## SnCdSm [P-62m]
r2SCAN meta-GGA results
remark: 4f moments left out
net magnetic moment μ: 0.00 μB/atom

## KSiHS [C2/m], (001) facet
r²SCAN+rVV10 results
surface energy: 0.34 J/m^2

## GaZn2Se3I [P1]
r²SCAN+rVV10 results
formation energy: -0.73 eV/atom

## Ti2ZrYSi2 [P4/nmm], temperature: 1600
PET-OMat results
linear thermal expansivity α averaged over 300–1600 K in MD with a foundation potential: 10.5 10⁻⁶/K
thermal expansion anisotropy (max − min over the cell axes) from 300 K to 1600 K in MD with a universal interatomic potential: 2.0 10⁻⁶/K

## WSe2: monolayer WSe2 with 2 Nb added, and 1 Se and 2 W removed, structure a18390
PBEsol results
energy relative to the starting structure: -0.08 eV

## crystal of GaAs grown at anion share 0.35 and a temperature of 600 °C, with beryllium doping of 10^18.2 per cm³
HSE (33% exact exchange) defect energies in mass action results
log₁₀(p/cm⁻³): 18.20
dopant supersaturation: -0.315 eV

## double perovskite ErNaCs2Cl6
HSE06 hybrid DFT results
remark: 4f levels left out
theoretical band-gap energy: 6.71 eV

## Ruddlesden-Popper cesium tetrachlorocadmate, S dopant on a Cl site
the study of a defect (r²SCAN+rVV10, against HSE06's band edges) results
E_form (mid-gap Fermi level, growth conditions favoring the defect): 1.51 eV

## TlCuSiTe4 [I-4]
HSE06 hybrid DFT results
theoretical band-gap energy: 0.46 eV

## RhMnSr2Si2 [P-4m2]
r2SCAN meta-GGA results
maximum magnetic moment on an individual atom: 3.02 Bohr magnetons
saturation magnetization: 0.22 T
modulus of the electron spin polarization P(EF): 21 %
energy by which FM order is favored over the best competing order: 8.3 meV per magnetic atom

## Si in Al36Ga12N48
HSE (32% exact exchange) results
energy above the composition-weighted average of the unstrained binaries: 8 meV per cation

## PdHf2 [I4/mmm], (101) facet
DFT (PBE) results
surface energy: 1.97 J/m^2